Calculated properties

HSE06 hybrid DFT run on wurtzite gallium nitride, Fe–In defect pair (Fe_Ga–In_Ga), charge 0, spin 5/2, about Cs symmetry, nucleus: Ga with 4 N at 1.94 to 1.95 Å, 3.15 Å from the atom with the most spin, mean of 2 alike finished: quadrupole coupling eQVzz/h of ⁶⁹Ga = 3.08 MHz, field-gradient asymmetry η = 0.49, net spin on the atom (in its Voronoi cell) = 0.008 electrons, net s spin on the atom (in its PAW sphere) = 0.002 electrons, net p spin on the atom (in its PAW sphere) = 0.004 electrons, net d spin on the atom (in its PAW sphere) = 0.003 electrons